With r²SCAN+rVV10 with HSE06 band edges, we obtain for InGaP₂ (100) [zincblende (110)] covered by cubic SrZrO₃ (100), coincidence cell 3 a valence-band offset (SrZrO₃ minus InGaP₂) of -2.33 eV and a conduction-band offset (SrZrO₃ minus InGaP₂) of 0.740 eV.
With r²SCAN+rVV10 with HSE06 band edges, we obtain for ScN (100) covered by Xe (100) a valence-band offset (Xe minus ScN) of -4.25 eV and a conduction-band offset (Xe minus ScN) of 1.80 eV.
With r²SCAN+rVV10 with HSE06 band edges, we obtain for P63/mmc BaAgSb(0001) on P63/mmc MoTe2(0001) a valence-band offset (BaAgSb minus MoTe₂) of 1.19 eV and a conduction-band offset (BaAgSb minus MoTe₂) of 0.341 eV.
Calculations on InP (110) covered by Cu₃NbSe₄ (110) with r²SCAN+rVV10 with HSE06 band edges yield a valence-band offset (Cu₃NbSe₄ minus InP) of 0.129 eV and a conduction-band offset (Cu₃NbSe₄ minus InP) of 0.896 eV.
With r²SCAN+rVV10 with HSE06 band edges, we obtain for hexagonal CdSe (112̄0) covered by NaF (100) a valence-band offset (NaF minus CdSe) of -3.26 eV and a conduction-band offset (NaF minus CdSe) of 4.11 eV.
Calculations on AgInSe₂ (110) covered by Cs₂PtCl₆ (110) with r²SCAN+rVV10 with HSE06 band edges yield a valence-band offset (Cs₂PtCl₆ minus AgInSe₂) of -1.84 eV and a conduction-band offset (Cs₂PtCl₆ minus AgInSe₂) of 0.432 eV.
Calculations on Nb₂O₅ (100) covered by BiNbO₄ (010) with r²SCAN+rVV10 with HSE06 band edges yield a valence-band offset (BiNbO₄ minus Nb₂O₅) of 0.682 eV and a conduction-band offset (BiNbO₄ minus Nb₂O₅) of 0.716 eV.
With r²SCAN+rVV10 with HSE06 band edges, we obtain for GeSe (100) covered by MgO (100) a valence-band offset (MgO minus GeSe) of -1.65 eV and a conduction-band offset (MgO minus GeSe) of 3.71 eV.